DFT results

[MEAM (force field)] orthorhombic intermetallic Mn2FeCo (Pmm2): lowest optical-branch frequency at the BZ center (negative for an imaginary mode) = 111.8 1/cm